First-principles data

Formula & Symmetry & Case & Method & Remark & Result \\
\hline
Na$_{2}$S$_{5}$Si$_{2}$ & Cmcm & wavelength: 355, thickness: 2000, diameter: 80, bias: 5, gap: HSE06, bands: semilocal, hole mobility: 0.8 & a photodiode's simulation (drift-diffusion from r2SCAN+rVV10 and HSE06, with an input set by hand) & with an input set by hand & quantum efficiency η at λ = 355 nm 0.00 %; bandwidth-efficiency product 0.00 GHz \\
Ca3CdTe4 & P-43m & - & a photodiode's simulation (drift-diffusion, with HSE06's gap and AMSET on r2SCAN's bands) & - & quantum efficiency η at λ = 355 nm 100 % \\
MoN$_{4}$Sc$_{3}$ & I$\bar{4}$3m & wavelength: 355, thickness: 2000, diameter: 80, bias: 5, gap: HSE06, bands: semilocal & a photodiode's simulation (drift-diffusion, with HSE06's gap and AMSET on r2SCAN's bands) & - & quantum efficiency η at λ = 355 nm 100 % \\
Ca3ZnTe4 & P-43m & - & a photodiode's simulation (drift-diffusion, with HSE06's gap and AMSET on r2SCAN's bands) & - & quantum efficiency η at λ = 355 nm 100 % \\
HgMg$_{3}$Te$_{4}$ & P$\bar{4}$3m & - & a photodiode's simulation (drift-diffusion, with HSE06's gap and AMSET on r2SCAN's bands) & - & quantum efficiency η at λ = 355 nm 100 % \\
NaCaBiF6 & P3 & wavelength: 355, thickness: 2000, diameter: 80, bias: 5, gap: HSE06, bands: semilocal, hole mobility: 0.5 & a photodiode's simulation (drift-diffusion from r2SCAN and HSE06, with an input set by hand) & with an input set by hand & quantum efficiency η at λ = 355 nm 0.00 %; bandwidth-efficiency product 0.00 GHz \\